{"compound": "CuCd2GaTe4", "space_group": "I-42m", "method": "the study of doping limits (r²SCAN, against HSE06's band edges)", "n-type doping limit below the CBM [eV]": 0.372, "p-type Fermi level limit above Ev [eV]": 0.23}
{"compound": "orthorhombic Ru₃IrO₈", "space_group": "Immm, #71", "method": "r2SCAN meta-GGA", "net magnetic moment μ [μ_B/atom]": 0.04}
{"compound": "triclinic Fe₂Sn₁₃", "space_group": "P1̄, #2", "method": "r2SCAN meta-GGA", "G [GPa]": 18, "tensile modulus [GPa]": 48}
{"compound": "orthorhombic Y₂HfN", "space_group": "Immm, #71", "method": "r2SCAN meta-GGA", "volume [Å3/atom]": 22.1}